Task: estimate the ωB97M-V//ωB97X-D3(BJ) result for the unimolecular decomposition of the free WClBr2 cation to Br + WClBr⁺ (remark: not checked against measurements; a ground state's spin is unsure).
Answer: dissociation energy at 0 K 3.56 eV

Task: estimate the DFT-PBEsol result for orthorhombic Re2P in Pnma (r2SCAN cell and atomic positions, with c > a > b).
Answer: (ρ₀λ)_a, constant mean free path 15.8 ×10⁻¹⁶ Ω m², resistivity–mean free path product for transport along b, constant-λ approximation 12.7 ×10⁻¹⁶ Ω m², (ρ₀λ)_c, constant mean free path 11.0 ×10⁻¹⁶ Ω m² and resistivity times electron mean free path (same λ for all states, from the directional mean of the conductivity) 12.9 ×10⁻¹⁶ Ω m²

Q: What does harmonic transition-state theory on rev-vdW-DF2 give for the surface reaction WHF5(ads) + H(ads) → WF5(ads) + H2(ads) on W(110) (remark: this method missed its lab check on barriers; only an estimate, as no saddle converged)?
A: The log10 of the forward rate constant in s⁻¹ at 200 °C, per site at unit coverages is 7.6, the log10 of the forward rate constant in s⁻¹ at 300 °C, per site at unit coverages is 8.7, the log10 of the forward rate constant in s⁻¹ at 400 °C, per site at unit coverages is 9.5 and the log10 of the site-normalized backward rate constant in s⁻¹ at unit coverages, 300 °C is 6.3.

Q: What does r2SCAN+rVV10//rev-vdW-DF2 give for RuO(OH)* dissociation into RuO* and OH* on Ru(10-15) (remark: this method puts whole depositions too far uphill)?
A: The energy change of the surface reaction, each species adsorbed on its own is -0.47 eV.